Computed values

BaK2S2 (P-3m1, #164), on the lattice of BaAg2S2 | PBE0 | theoretical band gap 4.24 eV
antimony telluride (Sb2Te3), nanosheet | HSE06 | theoretical band gap 1.05 eV
Al5P3As2 (R3m, #160) | r2SCAN0+D4 | theoretical band gap 2.92 eV
alpha-CsPbI3 (Pm-3m), at 1 GPa | r²SCAN | theoretical band gap 1.61 eV
zirconium disulfide (ZrS2) (P-3m1, #164), -1.5% biaxial strain in the (0001) plane | PBE+D3(BJ) | theoretical band gap 0.56 eV; vs expt.: unstrained ZrS2 (P-3m1): band gap 1.82 eV
Ta2SSe3 (P3m1, #156) | r²SCAN | theoretical band gap 0.00 eV
SnGeO4 (Cmmm, #65) | HSE06@PBE | theoretical band gap 2.34 eV
InGa6AlN8 (P-42m, #111) | PBE | theoretical band gap 1.39 eV